{"formula": "BaPtSi3 (100)", "sg": "I4mm", "case": "film thickness 11.0 Å", "xc": "HISS", "density of states within about 0.2 eV of the Fermi level [states/eV per atom]": 0.353}
{"formula": "Ni4Au3 (100)", "sg": "I4/mmm", "case": "film thickness 6.9 Å", "xc": "BEEF-vdW", "density of states within about 0.2 eV of the Fermi level [states/eV per atom]": 1.323, "spin polarisation near the Fermi level [%]": -71.04, "largest spin moment on one atom [μB]": 0.666}
{"formula": "Pd2AuBi", "case": "(110) thin film, ~9 Å thick, outermost Au replaced by Ag", "xc": "DFT (PBEsol)", "remark": "doubtful", "density of states within about 0.2 eV of the Fermi level [states/eV per atom]": 0.459}
{"formula": "Ti4Co5Ag", "sg": "P4/mmm", "xc": "BEEF-vdW", "density of states within about 0.2 eV of the Fermi level [states/eV per atom]": 0.849}